Computed values

According to r2SCAN, Cm(OH)2Cl (space group P21/m) has a formation enthalpy of -2.20 eV per atom.